{"compound": "ZrAgZn2", "space_group": "Fm-3m", "system": "(110) surface, 11.3 Å film", "method": "r2SCAN+SOC", "surface energy [J/m2]": 1.44}
{"compound": "trigonal RhCu2", "space_group": "P-3m1, No. 164", "system": "(0001) face, slab thickness = 6.3 Å", "method": "HSE12s", "remark": "doubtful", "work function [eV]": 4.70}
{"compound": "tetragonal VCuGa2", "space_group": "P4/mmm, No. 123", "system": "Pd_Cu center, substitution level 1/8", "method": "r²SCAN", "lattice constant a [Å]": 3.863, "lattice constant c [Å]": 3.608, "mean distance from the doped site to its 12 nearest neighbours [Å]": 2.698, "change in volume per atom [%]": 0.934}
{"compound": "monoclinic Co3PtPd2", "space_group": "C2/m, No. 12", "system": "(100) face, slab thickness = 16.4 Å", "method": "PBEsol+DMFT", "largest lasting moment of a d shell in the paramagnet [μB]": 1.846, "largest instantaneous moment of a d shell [μB]": 1.963}